Calculated properties

One impact of a neutral 35 eV Ar atom on adsorbate-free Cu(111) (incident perpendicular to a 0 K slab, targeted 0.1 Å from the uppermost Cu atom, undeflected path passing 0.10 Å from a top Cu atom and 1.36 Å from one 2.1 Å below the top) was studied in r2SCAN molecular dynamics (remark: one trajectory, not a mean), where its max. Ar depth relative to the highest host atom (positive below, negative above) equals -1.14 Å, its projectile–Cu distance of closest approach equals 1.31 Å and its maximum Cu recoil energy in the slab equals 27.13 eV. Within ωB97M-V/SMD//B3LYP-D4, the HF$_{2}$⁻-induced splitting of the Si–N bond of the water-solvated silicon nitride cluster Si(NH$_{2}$)$_{2}$F-NHSiH$_{3}$ (plus 6 explicit H2O, etchant conc. 1 M, proceeding associatively) (remark: this method missed its lab check; probably overstates the barrier, as another protonated group would leave first; ωB97M-V's Si-N barriers are far below those from measured etch rates) is found to have a gas-phase ΔE$_{el}$ part of the activation Gibbs energy at 25 °C of 77.1 kJ mol⁻¹, an implicit solvation contribution to the free energy barrier at 25 °C of -6.7 kJ mol⁻¹, a vibrational zero-point term in the activation Gibbs energy at T = 25 °C of -14.8 kJ mol⁻¹, a thermal correction to ΔH‡ at 25 °C (ZPE not included) of -2.5 kJ mol⁻¹ and a −TΔ‡S (25 °C) of 4.4 kJ mol⁻¹. Within rev-vdW-DF2, orthorhombic TiSi(201) in Pnma, #62 (outer planes as cut: TiSi/Ti/Ti/TiSi at depths of 0.0/0.6/0.7/1.3 Å, axes: 6.5 × 3.6 × 5.0 Å) (remark: not checked against measurements) is found to have a surface formation energy (at mid-range chemical potentials) of 2.9 J/m^2, a surface formation energy (Si-poor limit) of 2.8 J/m^2 and a surface formation energy (Si-rich limit) of 3.0 J/m^2. hexagonal TaN in P$\bar{6}$m2, #187 (WC structure, under uniaxial tensile stress along [10$\bar{1}$1]) was studied in r²SCAN, where its E$_{strain}$ at tensile strain ε = 12.5% equals 212.1 meV/atom, its E$_{strain}$ at tensile strain ε = 13.8% equals 242.5 meV/atom and its E$_{strain}$ at tensile strain ε = 15% equals 272.0 meV/atom.